| formula | system | theory | remark | log10 of the uptake rate on oxidised Cu over that on SiO2 (150 °C) | log10 of the uptake rate on oxidised Cu over that on SiO2 (250 °C) | log10 of the uptake rate on oxidised Cu over that on SiO2 (350 °C) |
|---|---|---|---|---|---|---|
| OH-terminated Cu2O(100) (5.6 bridging groups per nm², a model for native Cu oxide) relative to OH-terminated amorphous SiO2 (4.1 groups per nm²) | initial uptake of dicarbonyl(cyclopentadienyl)cobalt with no inhibitor, precursor pressure of 10 Pa | transition-state theory on r2SCAN+rVV10 (no better than guessing on published processes) | this method missed its lab check on sticking probabilities; first steps on ideal surfaces, not a film's selectivity; one patch of a glass that a learned potential made; the slab has a lower form; this approach missed its lab check on selectivity; uptake on SiO2 may be too low; uptake on oxidised Cu may be too low | 7.1 | 5.6 | 4.5 |